RbTl2SF (P21/m, No. 11) by r²SCAN+rVV10 -> hole density-of-states effective mass 2.2 m_e, valence band effective density of states Nv at room temperature 8.5e+19 cm^-3, ΔE(VB1–VB2) 0.12 eV
double perovskite Sr2EuRuO6 by r2SCAN -> K/μ 2.36, speed of sound (longitudinal) 5.96 km/s, transverse sound velocity 3.10 km/s, average sound velocity 3.47 km/s, Debye temperature θD 429 K, amorphous limit of the lattice thermal conductivity 1.2 W m⁻¹ K⁻¹
WAl (Fd-3m) by r2SCAN -> average Bader charge of W -1.57 e, average Bader charge of Al 1.57 e
RbOsIrP2 (I-4m2) by r2SCAN -> EFG Vzz (Rb) -4.02 ×10²¹ V/m², EFG asymmetry parameter η at the Rb site 0.00, magnitude of the Rb quadrupole coupling constant 13.0 MHz, highest-frequency Rb NQR line 6.49 MHz, EFG Vzz (P) -4.12 ×10²¹ V/m², EFG asymmetry parameter η at the P site 0.76